Calculated properties

G₀W₀@r2SCAN (with r2SCAN's spin-orbit coupling added) predicts that triclinic LiGeTe2 (P-1) has a smallest vertical gap minus band gap by single-shot GW including spin-orbit effects of 0.28 eV.